| Formula | Space group | Method | Result |
|---|---|---|---|
| Br2CuGaI2 | No. 5 | r2SCAN+rVV10 | hole mass (along a) 0.96 m_e; hole mass (along b) 4.8 m_e; hole mass (normal to the ab plane) 12 m_e |
| barium tellurite (BaTeO3) | No. 4 | r2SCAN | hole mass (along b) 6.9 m_e; hole mass (at 2° from a) 11 m_e; hole mass (at 2° from the normal to the ab plane) 22 m_e |
| LaO7TaY2 | No. 63 | r2SCAN | hole mass (along a) 0.98 m_e; hole mass (along c) 2.6 m_e; hole mass (along b) 3.6 m_e |
| Cl5KLaNa | No. 15 | r2SCAN+rVV10 | hole mass (at 2° from [10−1]) 1.5 m_e; hole mass (along b) 26 m_e; hole mass (at 10° from [101]) 38 m_e |
| Ba2Cu2F7 | P-1 | r2SCAN | hole mass (along b) 5.8 m_e; hole mass (at 20° from [1−11]) 37 m_e |
| Na6CuCl8 | I4/mmm | r2SCAN | hole mass (in the ab plane) 3.1 m_e |
| As2K8Te | No. 71 | r2SCAN+rVV10 | hole mass (along a) 2.1 m_e; hole mass (along c) 11 m_e; hole mass (along b) 14 m_e |
| Ge2HfO9Sr3 | No. 164 | r2SCAN | hole mass (in the ab plane) 1.9 m_e; hole mass (along c) 2.0 m_e |
| GdFe(CN)6·4H2O | No. 63 | r2SCAN+rVV10 | hole mass (along b) 3.6 m_e; hole mass (along a) 7.2 m_e; hole mass (along c) 11 m_e |
| K2WF7 | C2/c | r2SCAN+U | hole mass (at 14° from the normal to the bc plane) 28 m_e |
| As2Br6Cl3Cs3 | No. 164 | r2SCAN+rVV10 | hole mass (in the ab plane) 2.5 m_e; hole mass (along c) 0.49 m_e |
| C10H4Fe2O7S | No. 2 | r2SCAN+rVV10 | hole mass (along c) 22 m_e |
| Ba2F2HgTe2 | No. 115 | r2SCAN+rVV10 | hole mass (in the ab plane) 0.58 m_e; hole mass (along c) 36 m_e |
| C6H9O9P3 | No. 2 | r2SCAN+rVV10 | hole mass (at 11° from a) 2.9 m_e; hole mass (along [111]) 14 m_e |
| RbPuSe4 | P4/nbm | r2SCAN+rVV10 | hole mass (in the ab plane) 5.6 m_e |
| F2KO2 | No. 12 | r2SCAN+rVV10 | hole mass (at 4° from the normal to the ab plane) 10 m_e; hole mass (along b) 17 m_e; hole mass (at 4° from a) 34 m_e |